{"formula": "ClGeI", "sg": "Pnma", "case": "lattice fixed to that of SnClI", "xc": "LDA", "remark": "doubtful", "orientationally averaged effective hole mass (harmonic average) [m₀]": 0.888}
{"formula": "AuAlTiSe4", "sg": "I-4", "xc": "SCAN", "remark": "doubtful", "orientationally averaged effective hole mass (harmonic average) [m₀]": 0.758}
{"formula": "In6SSe5", "sg": "P3m1", "xc": "HLE17", "orientationally averaged effective hole mass (harmonic average) [m₀]": 0.303}
{"formula": "Cd3Mg3S4Se2", "sg": "P3m1", "xc": "GAM", "orientationally averaged effective hole mass (harmonic average) [m₀]": 0.534}
{"formula": "HgZnO2", "sg": "R-3m", "case": "-2.4% biaxial strain in the (10-10) plane", "xc": "optB88-vdW", "remark": "doubtful: a label or description may not fit the structure that was computed", "orientationally averaged effective hole mass (harmonic average) [m₀]": 1.121}
{"formula": "HfWO5", "sg": "C2/m", "case": "+1% uniaxial strain along [001], other dimensions held", "xc": "r2SCAN", "orientationally averaged effective hole mass (harmonic average) [m₀]": 2.177, "strain energy [meV/atom]": 1.357, "σ_uniaxial (tensile > 0) [GPa]": 3.484}
{"formula": "FeP4Ru", "sg": "P2/m", "case": "ε_biax = +1% in the (001) plane", "xc": "PBEsol", "remark": "doubtful: the gap is so narrow that the bands may be inverted", "orientationally averaged effective hole mass (harmonic average) [m₀]": 0.603}
{"formula": "Be3HgTe4", "sg": "P-43m", "xc": "PBEsol", "orientationally averaged effective hole mass (harmonic average) [m₀]": 0.260, "VRH shear modulus G [GPa]": 28.37, "modulus of elasticity (Hill average) [GPa]": 72.68, "elastic stiffness constant C11 [GPa]": 82.77, "elastic stiffness constant C12 [GPa]": 41.56}
{"formula": "Mg2Al2S2Se3", "sg": "P-3m1", "xc": "r2SCAN+D3(BJ)", "orientationally averaged effective hole mass (harmonic average) [m₀]": 0.584}
{"formula": "ordered Cd0.75Mg0.25S0.5Te0.5", "sg": "Pmm2", "xc": "PBEsol", "orientationally averaged effective hole mass (harmonic average) [m₀]": 0.255, "VRH shear modulus G [GPa]": 14.52, "modulus of elasticity (Hill average) [GPa]": 39.62, "isotropic Poisson ratio (VRH)": 0.364, "v_L (polycrystal) [km/s]": 3.716}
{"formula": "C4H10F4PbS2", "sg": "P21/c", "xc": "r2SCAN+D3(BJ)", "remark": "doubtful", "orientationally averaged effective hole mass (harmonic average) [m₀]": 7.688}
{"formula": "CaCu3InS4", "sg": "Ama2", "xc": "PBEsol", "orientationally averaged effective hole mass (harmonic average) [m₀]": 0.690, "median of the optical transition energies [eV]": 4.015}